Computed values

formula & space group & case & method & result \\
\hline
δ′-niobium mononitride & - & ε = +1.6% along [1-100], all other strain components zero & DFT (r2SCAN) & mean NN distance 2.242 Å; d$_{min}$(Nb–first shell) 2.242 Å; distance from niobium to the furthest atom in its first coordination sphere 2.248 Å \\
MnHgS$_{2}$ & P3m1 & lattice parameters set to CdMnS$_{2}$ values & DFT (PBE) & mean NN distance 2.469 Å; mean bond length between the Hg site and its 4 nearest neighbours 2.564 Å \\
SnSiO$_{4}$ & Cmmm & lattice parameters set to TiSiO$_{4}$ values & DFT (PBE) & mean NN distance 1.805 Å; mean bond length between the Sn site and its 6 nearest neighbours 2.004 Å \\
NbWN2Cl2 & Cm & +2.4% biaxial strain in the (100) plane, other dimensions held & PBE+D3(BJ) & mean NN distance 2.195 Å; d$_{min}$(W–first shell) 1.973 Å; distance from tungsten to the furthest atom in its first coordination sphere 1.988 Å \\
ScBi$_{2}$SbSe$_{2}$Te$_{4}$ & - & two-dimensional structure, biaxial in-plane strain ε = +3% & DFT (PBE) & mean NN distance 2.932 Å; thickness t measured between outermost atomic centres 7.028 Å; d$_{min}$(Sb–first shell) 2.924 Å; distance from antimony to the furthest atom in its first coordination sphere 3.341 Å \\
Ga$_{6}$Se$_{5}$S & - & two-dimensional structure & DFT (r2SCAN) & mean NN distance 2.425 Å; thickness t measured between outermost atomic centres 4.796 Å; lattice parameter a 3.741 Å; b lattice parameter 19.42 Å; mean bond length between the Ga site and its 4 nearest neighbours 2.441 Å \\
CoRhFe$_{2}$ & P4/mmm & [100]–[001] shear strain: +2.25% & DFT (PBEsol) & mean NN distance 2.457 Å; d$_{min}$(Rh–first shell) 2.547 Å; distance from rhodium to the furthest atom in its first coordination sphere 2.907 Å \\
Ti$_{2}$SrPbO$_{6}$ & Amm2 & lattice parameters set to BaSrTi$_{2}$O$_{6}$ values & DFT (PBE) & mean NN distance 2.031 Å; mean bond length between the Pb site and its 12 nearest neighbours 2.870 Å \\
Li2BiSbO6 & R3 & on the lattice of Li2BiAsO6 & DFT (PBEsol) & mean NN distance 1.995 Å; mean bond length between the Sb site and its 6 nearest neighbours 1.996 Å \\
TaNbWC3 & P3m1 & -1.5% biaxial strain in the (0001) plane, other dimensions held & DFT (r2SCAN) & mean NN distance 2.184 Å; d$_{min}$(Ta–first shell) 2.191 Å; distance from tantalum to the furthest atom in its first coordination sphere 2.211 Å \\
tantalum(V) oxide & Pmmn & lattice parameters set to V$_{2}$O$_{5}$ values & DFT (PBEsol) & mean NN distance 1.830 Å; mean bond length between the Ta site and its 5 nearest neighbours 1.918 Å \\
Y2Mn2O7 & Fd-3m & -2.25% uniaxial strain along [001], other dimensions held & DFT (PBEsol) & mean NN distance 1.953 Å; d$_{min}$(O–first shell) 1.888 Å; distance from oxygen to the furthest atom in its first coordination sphere 2.118 Å \\
Zn$_{2}$SeTe & P3m1 & ε = +3% along [0001], all other strain components zero & DFT (PBE) & mean NN distance 2.569 Å; d$_{min}$(Se–first shell) 2.532 Å; distance from selenium to the furthest atom in its first coordination sphere 2.565 Å \\
BiPd & P63/mmc & +2.4% uniaxial strain along [1-100], other dimensions held & DFT (PBEsol) & mean NN distance 2.832 Å; d$_{min}$(Pd–first shell) 2.808 Å; distance from palladium to the furthest atom in its first coordination sphere 2.867 Å \\
AlSc$_{2}$BN$_{4}$ & Pm & lattice parameters set to Ga$_{2}$AlBN$_{4}$ values & DFT (PBEsol) & mean NN distance 1.722 Å; mean bond length between the Sc site and its 4 nearest neighbours 2.033 Å \\
Ba2HfO4 & I4/mmm & - & DFT (PBEsol) & mean NN distance 2.243 Å; lattice parameter a 4.144 Å; cell parameter along the c axis 13.44 Å; mean bond length between the Hf site and its 6 nearest neighbours 2.079 Å \\
TaZrHfSe$_{6}$ & - & two-dimensional structure, biaxial in-plane strain ε = -0.75% & DFT (PBEsol) & mean NN distance 2.612 Å; thickness t measured between outermost atomic centres 3.280 Å; d$_{min}$(Ta–first shell) 2.579 Å; distance from tantalum to the furthest atom in its first coordination sphere 2.595 Å \\
hexagonal niobium diboride & - & ε = +2% along [0001], all other strain components zero & DFT (PBEsol) & mean NN distance 2.008 Å; d$_{min}$(Nb–first shell) 2.451 Å; distance from niobium to the furthest atom in its first coordination sphere 2.451 Å \\
Zr$_{2}$TaNbSi$_{4}$ & Pmmm & lattice parameters set to NbTaV$_{2}$Si$_{4}$ values & DFT (PBEsol) & mean NN distance 2.523 Å; mean bond length between the Zr site and its 12 nearest neighbours 2.747 Å \\
GeSiO$_{4}$ & C2 & ε = +4.5% along [001], all other strain components zero & DFT (r2SCAN) & mean NN distance 1.657 Å; d$_{min}$(Si–first shell) 1.612 Å; distance from silicon to the furthest atom in its first coordination sphere 1.624 Å \\
Sn$_{2}$PbBaO$_{6}$ & P4/mmm & [110]–[001] shear strain: +2.4% & DFT (PBEsol) & mean NN distance 2.208 Å; d$_{min}$(Pb–first shell) 2.847 Å; distance from lead to the furthest atom in its first coordination sphere 2.914 Å \\
Bi2FeAlO6 & R-3 & +2% biaxial strain in the (0001) plane, other dimensions held & DFT (PBE) & mean NN distance 2.064 Å; d$_{min}$(O–first shell) 1.959 Å; distance from oxygen to the furthest atom in its first coordination sphere 2.104 Å \\
IrPdPt$_{2}$Si$_{4}$ & Pm & lattice parameters set to Pt$_{2}$PdNiSi$_{4}$ values & DFT (PBEsol) & mean NN distance 2.392 Å; mean bond length between the Ir site and its 10 nearest neighbours 2.598 Å \\
Bi3SbTe6 & Pm & +4.5% biaxial strain in the (001) plane, other dimensions held & PBE+D3(BJ) & mean NN distance 3.115 Å; d$_{min}$(Sb–first shell) 3.008 Å; distance from antimony to the furthest atom in its first coordination sphere 3.307 Å \\